SCAN predicts that a neutral Sb vacancy in Rh2Sb (Pnma) (24-atom cell, Rh-rich) (remark: doubtful: it includes the strain energy of another functional's geometry) has a formation energy of 2.7 eV. SOGGA gives FeCoNi4 (Pmm2) (remark: doubtful: it includes the strain energy of another functional's geometry) a formation energy of 0.0 eV per atom. hybrid DFT (HSE06) gives a slab model of the (100) surface of Rh₄Ni₅ (film thickness ~8 Å, {110}-oriented with respect to the parent cubic axes, Pt in place of the outermost Ni) a calculated band gap of 0.0 eV. DFT-LDA predicts that Vac(Al)× (14-fold site) in V₂Al₃ (C2/m, monoclinic) (30 atoms per supercell) has a density of states within about 0.4 eV of the Fermi level of 0.664 states/eV per atom. DFT (PBEsol) predicts that a (110)-oriented surface of Y₃AlN (Cmcm, orthorhombic) (d_slab = 10.2 Å) has a work function of 2.7 eV. DFT (PBEsol) gives MgZn₃S₂Te₂ (Pm, monoclinic) (remark: doubtful) a static dielectric constant of 11. DFT (r2SCAN) gives Ba3La4O9 (R3) an electron effective mass of 0.65 electron masses. DFT (PBEsol) gives Ta(Zr) (8-fold site) in Mn5Si3-type Zr₅Si₃ (P6₃/mcm, hexagonal) (1-in-20 replacement) a density of states within about 0.4 eV of the Fermi level of 0.521 states/eV per atom. hybrid DFT (HSE06) gives a two-dimensional crystal of AgBSe₂ a lattice constant a of 4.580 Å, a lattice constant b of 7.345 Å and a height between the outermost atoms of 3.163 Å. hybrid DFT (HSE06) predicts that a (110)-oriented surface of Sc₂ZrPd (P4/mmm, tetragonal) (d_slab = 7.0 Å) (remark: doubtful: it includes the strain energy of another functional's geometry) has a surface energy of 1.4 J/m². r²SCAN-L predicts that Zr₃NbSi₄C₈ (Pm, monoclinic) has a density of states within about 0.4 eV of the Fermi level of 0.227 states/eV per atom. DFT (PBEsol) predicts that Cu₃BiS₄ (Pmn2₁, orthorhombic) has a density of states within about 0.4 eV of the Fermi level of 0.622 states/eV per atom, a shear modulus (Hill average) of 16.21 GPa, a Young's modulus (Hill average) of 45.54 GPa, a Poisson's ratio (Hill average) of 0.404, a longitudinal speed of sound in a polycrystal of 4.251 km/s and a transverse speed of sound in a polycrystal of 1.703 km/s. DFT (r2SCAN) predicts that a (100)-oriented surface of TiNb₂Ge₂ (P4/mbm, tetragonal) (d_slab = 13.5 Å) has a work function of 4.1 eV. hybrid DFT (HSE06) gives a two-dimensional crystal of Hf₃Ti₂S₁₀ a calculated widest gap near the Fermi level of 1.409 eV and a calculated gap between filled and empty levels of 1.409 eV. DFT (PBEsol) gives V(O)× in MgH₄O₂At₂ (C2/m, monoclinic) (36 atoms per supercell) a calculated widest gap near the Fermi level of 2.599 eV and a calculated gap between filled and empty levels of 2.599 eV. r²SCAN+D3(BJ) gives YSc₅Rh₃Pd₃ (Imm2, orthorhombic) (remark: doubtful: it includes the strain energy of another functional's geometry) an energy of mixing from Sc2RhPd and Y2RhPd in the Fm-3m structure of 17.17 meV/atom.